Within r²SCAN (VASP), Rh substituting for Al at an intrinsic stacking fault (ISF) on (111) in Al (Fm-3m) is found to have a rhodium Bader net charge at the nearest site to the fault plane of -2.7 e, a minimum Rh–Al separation for the site nearest the fault plane of 2.704 angstrom, a distance of the Rh atom from its nominal position when occupying the site nearest the fault plane of 0.07 angstrom, a Bader charge of Rh far from the fault of -2.8 e, a distance from Rh to its nearest Al neighbor in the bulk-like region far from the fault of 2.757 angstrom and a Rh off-site displacement (far from the fault plane) of 0.00 angstrom.

Within BEEF-vdW on rescaled rev-vdW-DF2 geometries, O-doped Pt(111) (one substitutional dopant, site 4.6 Å below the surface) (oxygen relaxes away from the ideal site) (remark: the same calculation in rev-vdW-DF2 missed its lab check on pure metals) is found to have a formation energy of substitutional O on the Pt site relative to H2O(g) − H2(g) and Pt(s) of 3.45 eV.

Within ωB97X-D3(BJ), gaseous TaHF2⁺ (doublet, cation of: difluorohydridotantalum) is found to have a harmonic frequency 1 of 6 (lowest to highest) of 158 1/cm, a harmonic frequency 2 of 6 (lowest to highest) of 328 1/cm, a harmonic frequency 3 of 6 (lowest to highest) of 610 1/cm, a harmonic frequency 4 of 6 (lowest to highest) of 792 1/cm, a harmonic frequency 5 of 6 (lowest to highest) of 798 1/cm and a harmonic frequency 6 of 6 (lowest to highest) of 2038 1/cm.

Within r²SCAN + transition-state theory, hydrogen interstitial (H_i) in amorphous In-Ga oxide with In:Ga = 2:1 (180-atom supercell, sample 7) (remark: a learned potential made the glass; the activation energy is too high, to judge by measurements) is found to have a log10 D (cm²/s) at 100 °C, q = +1 of -19.0, a log10 D (cm²/s) at 200 °C, q = +1 of -15.4, a log10 D (cm²/s) at 300 °C, q = +1 of -13.1 and a log10 D (cm²/s) at 400 °C, q = +1 of -11.5.

Within DFT (r2SCAN), Fe_Ga in monoclinic Ga2O3 (Ga_oct site, q = 0, total spin moment 5 μ_B per defect) is found to have a Fe displacement from the ideal lattice site of 0.04 angstrom.

an adlayer of SiH3 on Si-terminated tetragonal MoSi2(112) (1.24 nm² cell) was studied in rev-vdW-DF2 (remark: not checked against measurements), where its average formation energy per adsorbate at a coverage of 7.3 nm⁻², relative to gas-phase SiH4 and H2 equals -0.43 eV and its average formation energy per adsorbate at a coverage of 9.7 nm⁻², relative to gas-phase SiH4 and H2 equals -0.18 eV.

the transition state for O diffusion into Cu(100) (O coverage 1.7 atoms/nm², between the most stable surface site and the most stable subsurface site up to 2.15 Å deep) was studied in rev-vdW-DF2, where its perpendicular height of oxygen measured from the outermost atoms of the clean surface equals -1.38 angstrom, its O–Cu nearest-neighbour distance equals 1.96 angstrom and its O Bader charge equals -1.05 e.

The initial uptake of tricarbonyl(trimethylenemethane)ruthenium after the inhibitor acetic acid (100 Pa; a layer with a one-molecule gap in each cell wherever it stays) on disordered RuO2 layer on Ru(0001), with 3.8 OH per nm² (a model of ruthenium's native oxide) versus amorphous SiO2 with 4.1 OH per nm² (precursor partial pressure 10 Pa) was studied in transition-state theory on r²SCAN+rVV10 (no better than guessing on published processes) (remark: this method missed its lab check on sticking probabilities; first steps on ideal surfaces, not a film's selectivity; one patch of a glass that a learned potential made; the reference surface relaxed to a lower form; the slab has a lower form; this approach missed its lab check on selectivity; uptake on oxidised Ru is rough), where its log₁₀(r(oxidised Ru)/r(SiO2)), T = 150 °C equals 3.2.

1H-MoS2 monolayer, free-standing, with one top-side S point vacancy and one V atom was studied in r²SCAN+rVV10 (remark: this method missed its lab check), where its adsorption energy at the most stable site, relative to the isolated atom (positive = bound) equals 4.15 eV, its transition-state energy relative to the isolated atom, for passage through the sheet equals -0.70 eV, its ΔE at the most stable site vs. bulk V equals 0.76 eV, its formation energy of the pass-through transition state, referenced to bulk V equals 4.21 eV, its relative energy of the deepest site (zero: adatom on pristine sheet) equals -1.71 eV and its energy of the penetration transition state referenced to the adatom on the pristine sheet equals 1.74 eV.

Within transition-state theory on r²SCAN+rVV10, the reaction AlMe2(OiPr) → AlMe(OiPr)* + Me* (AlMe2(OiPr) = isopropoxodimethylaluminium) at a full inhibitor layer of acetic acid (bound by AcOH → C2H3O2* + ½ H2; 7.6 per nm²), less one molecule per cell, on bare Ru(0001) (1.57 nm² cell, gas at 10 Pa) (remark: not checked against measurements; from a constrained structure, not a true saddle; the product can fall back, so it assumes a further step that takes 1 s; with estimated vibrations) is found to have a base-10 logarithm of the per-site net rate in s⁻¹ at 150 °C, assuming no competing reactions of 2.0, a base-10 logarithm of the per-site net rate in s⁻¹ at 250 °C, assuming no competing reactions of 1.1 and a base-10 logarithm of the per-site net rate in s⁻¹ at 350 °C, assuming no competing reactions of -0.5.

Within HISS, an O vacancy near the interface of orthorhombic Hf0.5Zr0.5O2(100) on amorphous SiO2 (3.0 Å into the amorphous SiO2 from interface 1, at a site bonded to 2 Si, Fermi level at the VBM of orthorhombic Hf0.5Zr0.5O2, against O2 molecules) (remark: one site in one model; not checked against measurements) is found to have a formation energy, charge state +2 of -0.17 eV, a formation energy, charge state +1 of 3.33 eV and a formation energy, charge state 0 of 5.83 eV.

Sc-substituted wurtzite GaN (16.7% of all cation sites) with substitution limited to every second c-plane cation layer (free of stress, Ga40Sc8N48 per cell, coherent 180° polarization switching through the hexagonal layered form) was studied in HSE06 on r²SCAN+rVV10 geometries (remark: not checked against measurements), where its polarisation switching barrier equals 350.6 meV per formula unit.